First-principles data

At the r2SCAN level, Nb5ZnB2 [I4/mcm] shows a Drude plasma energy ħΩ_p of 3.10 eV, an RMS Fermi velocity of 3.07 ×10⁵ m/s, a product of electrical resistivity ρ and carrier mean free path λ of 16.7 ×10⁻¹⁶ Ω m², a minimum plasma frequency of 3.06 eV, a maximum plasma frequency of 3.12 eV and a resistivity–mean free path product along the best axis of 16.2 ×10⁻¹⁶ Ω m².
According to r2SCAN, orthorhombic B1 Ni1 Pd1 [#43] has a Drude plasma energy ħΩ_p of 3.57 eV, an RMS Fermi velocity of 3.61 ×10⁵ m/s, a product of electrical resistivity ρ and carrier mean free path λ of 15.5 ×10⁻¹⁶ Ω m², a minimum plasma frequency of 3.27 eV, a maximum plasma frequency of 4.04 eV and a resistivity–mean free path product along the best axis of 13.6 ×10⁻¹⁶ Ω m².
According to r2SCAN, rhombohedral Bi2 O6 Rh1 Zn1 [#146] has a Drude plasma energy ħΩ_p of 1.18 eV, an RMS Fermi velocity of 1.83 ×10⁵ m/s, a product of electrical resistivity ρ and carrier mean free path λ of 67.0 ×10⁻¹⁶ Ω m², a minimum plasma frequency of 0.82 eV, a maximum plasma frequency of 1.33 eV and a resistivity–mean free path product along the best axis of 53.8 ×10⁻¹⁶ Ω m².
At the r2SCAN level, CePdZn [Pnma] shows a Drude plasma energy ħΩ_p of 3.21 eV, an RMS Fermi velocity of 2.82 ×10⁵ m/s, a product of electrical resistivity ρ and carrier mean free path λ of 15.6 ×10⁻¹⁶ Ω m², a minimum plasma frequency of 2.34 eV, a maximum plasma frequency of 3.72 eV and a resistivity–mean free path product along the best axis of 11.6 ×10⁻¹⁶ Ω m².
At the r2SCAN level, trigonal Ga6 Ir1 Sr2 [#164] shows a Drude plasma energy ħΩ_p of 3.77 eV, an RMS Fermi velocity of 5.90 ×10⁵ m/s, a product of electrical resistivity ρ and carrier mean free path λ of 21.6 ×10⁻¹⁶ Ω m², a minimum plasma frequency of 3.70 eV, a maximum plasma frequency of 3.81 eV and a resistivity–mean free path product along the best axis of 21.3 ×10⁻¹⁶ Ω m².
At the r2SCAN level, monoclinic Cs3 O6 Rb2 U1 [#12] shows a Drude plasma energy ħΩ_p of 0.25 eV, an RMS Fermi velocity of 0.62 ×10⁵ m/s, a product of electrical resistivity ρ and carrier mean free path λ of 527 ×10⁻¹⁶ Ω m², a minimum plasma frequency of 0.20 eV, a maximum plasma frequency of 0.30 eV and a resistivity–mean free path product along the best axis of 394 ×10⁻¹⁶ Ω m².
At the r2SCAN level, Ag6ZnGa5 [C2/m] shows a Drude plasma energy ħΩ_p of 7.75 eV, an RMS Fermi velocity of 11.2 ×10⁵ m/s, a product of electrical resistivity ρ and carrier mean free path λ of 9.67 ×10⁻¹⁶ Ω m², a minimum plasma frequency of 6.98 eV, a maximum plasma frequency of 8.30 eV and a resistivity–mean free path product along the best axis of 8.44 ×10⁻¹⁶ Ω m².
According to r2SCAN, orthorhombic ordered W0.75Mo0.25 [#71] has a Drude plasma energy ħΩ_p of 7.34 eV, an RMS Fermi velocity of 8.89 ×10⁵ m/s, a product of electrical resistivity ρ and carrier mean free path λ of 8.58 ×10⁻¹⁶ Ω m², a minimum plasma frequency of 7.27 eV, a maximum plasma frequency of 7.37 eV and a resistivity–mean free path product along the best axis of 8.42 ×10⁻¹⁶ Ω m².
At the r2SCAN level, orthorhombic Pd4 Sc11 Zn9 [#65] shows a Drude plasma energy ħΩ_p of 3.11 eV, an RMS Fermi velocity of 3.21 ×10⁵ m/s, a product of electrical resistivity ρ and carrier mean free path λ of 17.8 ×10⁻¹⁶ Ω m², a minimum plasma frequency of 2.33 eV, a maximum plasma frequency of 4.10 eV and a resistivity–mean free path product along the best axis of 11.4 ×10⁻¹⁶ Ω m².
According to r2SCAN+rVV10, tetragonal Ga1 Ni1 Te2 [#122] has a Drude plasma energy ħΩ_p of 3.10 eV, an RMS Fermi velocity of 4.18 ×10⁵ m/s, a product of electrical resistivity ρ and carrier mean free path λ of 23.4 ×10⁻¹⁶ Ω m², a minimum plasma frequency of 2.99 eV, a maximum plasma frequency of 3.30 eV and a resistivity–mean free path product along the best axis of 20.5 ×10⁻¹⁶ Ω m².
According to r2SCAN, tetragonal K1 P2 Rh2 [#139] has a Drude plasma energy ħΩ_p of 3.52 eV, an RMS Fermi velocity of 5.97 ×10⁵ m/s, a product of electrical resistivity ρ and carrier mean free path λ of 24.2 ×10⁻¹⁶ Ω m², a minimum plasma frequency of 0.98 eV, a maximum plasma frequency of 4.26 eV and a resistivity–mean free path product along the best axis of 16.5 ×10⁻¹⁶ Ω m².
At the r2SCAN level, monoclinic Ba1 In1 Pt1 [#12] shows a Drude plasma energy ħΩ_p of 3.30 eV, an RMS Fermi velocity of 4.34 ×10⁵ m/s, a product of electrical resistivity ρ and carrier mean free path λ of 22.3 ×10⁻¹⁶ Ω m², a minimum plasma frequency of 1.91 eV, a maximum plasma frequency of 4.51 eV and a resistivity–mean free path product along the best axis of 13.2 ×10⁻¹⁶ Ω m².
At the r2SCAN level, orthorhombic Al2 Mg1 Pt1 [#63] shows a Drude plasma energy ħΩ_p of 6.10 eV, an RMS Fermi velocity of 8.75 ×10⁵ m/s, a product of electrical resistivity ρ and carrier mean free path λ of 12.3 ×10⁻¹⁶ Ω m², a minimum plasma frequency of 4.30 eV, a maximum plasma frequency of 7.03 eV and a resistivity–mean free path product along the best axis of 9.67 ×10⁻¹⁶ Ω m².
At the r2SCAN level, orthorhombic Ce3 Cu2 Ir2 Si4 [#71] shows a Drude plasma energy ħΩ_p of 1.37 eV, an RMS Fermi velocity of 1.37 ×10⁵ m/s, a product of electrical resistivity ρ and carrier mean free path λ of 40.7 ×10⁻¹⁶ Ω m², a minimum plasma frequency of 1.03 eV, a maximum plasma frequency of 1.54 eV and a resistivity–mean free path product along the best axis of 33.7 ×10⁻¹⁶ Ω m².
At the r2SCAN level, hexagonal Ag1 Er1 Sn1 [#189] shows a Drude plasma energy ħΩ_p of 1.68 eV, an RMS Fermi velocity of 4.38 ×10⁵ m/s, a product of electrical resistivity ρ and carrier mean free path λ of 78.0 ×10⁻¹⁶ Ω m², a minimum plasma frequency of 1.38 eV, a maximum plasma frequency of 2.17 eV and a resistivity–mean free path product along the best axis of 50.6 ×10⁻¹⁶ Ω m².
According to r2SCAN, orthorhombic Cr5 Mo3 [#65] has a Drude plasma energy ħΩ_p of 4.61 eV, an RMS Fermi velocity of 6.23 ×10⁵ m/s, a product of electrical resistivity ρ and carrier mean free path λ of 15.1 ×10⁻¹⁶ Ω m², a minimum plasma frequency of 4.39 eV, a maximum plasma frequency of 4.75 eV and a resistivity–mean free path product along the best axis of 14.3 ×10⁻¹⁶ Ω m².